DFT results

Within DFT (PBEsol), triiron silicide (P6<sub>3</sub>/mmc) is found to have a lattice constant a of 4.905 Å and a cell length c of 4.058 Å.
Within r2SCAN meta-GGA, InNi<sub>2</sub>Np<sub>2</sub> (P4/mbm) (remark: not the ground state) is found to have a magnetization M of 1.5 μB per atom.
Zn substituting for V in Ni3V2O8 (Cmce) (1 in 4) was studied in DFT (PBEsol), where its energy of substitution equals 5.2 eV.
Within HSE06 hybrid DFT, rubidium replacing potassium in Cs2KRhF6 (Fm-3m) (1 out of 4) is found to have a calculated max. energy gap near E<sub>F</sub> of 4.548 eV and a calculated E<sub>gap</sub> (HOMO-LUMO) of 4.548 eV.
Within HSE06 hybrid DFT, RaAg2SiSe4 (I222) is found to have a calculated electronic band gap of 1.4 eV.
Ag at the Ge position (Ag<sub>Ge</sub>) in GeMn<sub>3</sub> (P6<sub>3</sub>/mmc) (25% Ag) was studied in r2SCAN meta-GGA, where its density of states within about 0.4 eV of the Fermi energy equals 0.720 states/eV per atom, its spin polarization P close to the Fermi level equals -47.89 %, its cell spin magnetic moment equals 45.67 μ_B and its largest single-site spin moment (m<sub>max</sub>) equals 3.936 μ_B.
Within HSE12, Co at the Sn position (Co<sub>Sn</sub>) in ordered chalcopyrite zinc tin diphosphide (1 in 8) is found to have a calculated E<sub>gap</sub> (HOMO-LUMO) of 0.000 eV, a cell spin magnetic moment of 1 μ_B and a largest single-site spin moment (m<sub>max</sub>) of 1.931 μ_B.
Ta at the Y position (Ta<sub>Y</sub>) in Ir<sub>3</sub>NbY<sub>2</sub> (P6<sub>3</sub>/mmc) (1 in 12) was studied in TM, where its density of states within about 0.4 eV of the Fermi energy equals 0.698 states/eV per atom.
VCr2Mn (I4/mmm) was studied in DFT (PBEsol), where its lattice constant a equals 3.996 Å, its cell length c equals 11.32 Å, its crystallographic density D<sub>x</sub> equals 7.713 g cm⁻³, its average distance from each atom to its closest neighbor equals 2.441 Å and its minimum atomic pair distance r<sub>min</sub> equals 2.441 Å.
CuIr<sub>2</sub>MgSc<sub>4</sub> (R-3m) was studied in DFT (PBEsol), where its density of states within about 0.4 eV of the Fermi energy equals 0.662 states/eV per atom.
Within r2SCAN meta-GGA, InRh<sub>2</sub>Ta<sub>2</sub> (I4/mmm) is found to have a volume of 17 Å3/atom.
Ge at the Zn position (Ge<sub>Zn</sub>) in La<sub>3</sub>Pd<sub>4</sub>Zn<sub>4</sub> (C2/m) (1 in 12) was studied in PET-OMat-S (machine-learned potential), where its energy of substitution equals -0.4 eV.
Al at the Cd position (Al<sub>Cd</sub>) (site 3 of 3) in Cd<sub>3</sub>HgS<sub>8</sub>Zn<sub>4</sub> (Pm) (1 in 6) was studied in DFT (PBEsol), where its energy of substitution equals -0.4 eV.
AuInSn (F-43m) was studied in DFT (PBEsol), where its volume equals 24 Å3/atom.
Within HSE06 hybrid DFT, the (110) surface of CaY2Cu (P4/mmm) (12.4 Å film) is found to have a density of states within about 0.2 eV of the Fermi energy of 0.698 states/eV per atom.
The (100) surface of InAlAsSb (Pmmn) (12.5 Å film) was studied in HISS (remark: doubtful), where its work function equals 4.2 eV.
A neutral N interstitial in Y6BiSe5 (C2/m) (36-atom cell) was studied in r2SCAN meta-GGA, where its maximum atomic displacement in the host lattice equals 0.366 Å.
Within MACE-MPA-0 (machine-learned potential), La<sub>3</sub>O<sub>6</sub>ScY<sub>2</sub> (C2/m) is found to have a formation energy of -3.0 eV/atom.
A two-dimensional structure of Mn<sub>2</sub>NbS<sub>6</sub> was studied in DFT (PBEsol), where its density of states within about 0.4 eV of the Fermi energy equals 0.424 states/eV per atom, its spin polarization P close to the Fermi level equals -36.67 % and its largest single-site spin moment (m<sub>max</sub>) equals 2.190 μ_B.
the Pd<sub>3</sub>Sc<sub>2</sub>Sn<sub>2</sub> (11-20) surface (R3m) (6.8 Å film) was studied in r2SCAN meta-GGA, where its density of states within about 0.2 eV of the Fermi energy equals 0.549 states/eV per atom.
Within r2SCAN meta-GGA, the (100) surface of FeNi5Ga2 (I4/mmm) (9.2 Å film) is found to have a magnetization M of 0.7 μB per atom.
Within r2SCAN meta-GGA, Ti substituting for Cu in Cu2CdGeTe4 (I-42m) (1 in 8) is found to have an energy of substitution of -0.1 eV.
Within r2SCAN+SOC, a neutral vacant Ag site (Va<sub>Ag</sub>) (8-fold site) in Ag<sub>4</sub>Sr (I4/mmm) (25-atom cell) is found to have a density of states within about 0.4 eV of the Fermi energy of 0.330 states/eV per atom.
Au at the Ag position (Au<sub>Ag</sub>) in AgHfZr (P4/nmm) (1 in 8) was studied in r2SCAN meta-GGA, where its lattice constant a equals 3.150 Å, its cell length c equals 12.62 Å, its mean dopant–neighbour distance over the 12 closest atoms equals 3.010 Å and its change in average atomic volume equals -0.018 %.
Al<sub>5</sub>Zn (P2/m) was studied in vdW-DF-cx, where its density of states within about 0.4 eV of the Fermi energy equals 0.356 states/eV per atom.
Within HSE06 hybrid DFT, the Cu<sub>4</sub>Ni<sub>4</sub>Pt (100) surface (I4/mmm) (7.6 Å film) (remark: doubtful) is found to have a work function of 4.2 eV.
A neutral Se vacancy (site 2 of 2) in Sn6As2Se3S (P-1) (36-atom cell) was studied in WC, where its density of states within about 0.4 eV of the Fermi energy equals 0.337 states/eV per atom.
the Cu<sub>6</sub>FePd<sub>5</sub> (001) surface (Immm) (17.2 Å film) was studied in DFT (PBEsol), where its surface formation energy equals 1.7 J m-2.
Within HSE06 hybrid DFT, a (010)-cut slab of CaGa<sub>2</sub>Pt (about 10 Å thick, with Sr for the outermost Ca) is found to have a work function of 2.3 eV.
Within DFT (PBEsol), Ag5Cu2 (R-3m) is found to have a lowest q = 0 optical phonon frequency ν<sub>opt</sub> (minus sign if imaginary) of 36.00 cm^-1.
Within HSE06 hybrid DFT, a neutral vacant Ca site (Va<sub>Ca</sub>) in Ca<sub>2</sub>Cu<sub>2</sub>Mg (P-3m1) (30-atom cell) is found to have a density of states within about 0.4 eV of the Fermi energy of 0.528 states/eV per atom.
Neutral antisite titanium on the gold sublattice in Ti3AuN2 (P6_3/mmc) (48-atom supercell) was studied in r2SCAN+SOC, where its density of states within about 0.4 eV of the Fermi energy equals 0.559 states/eV per atom.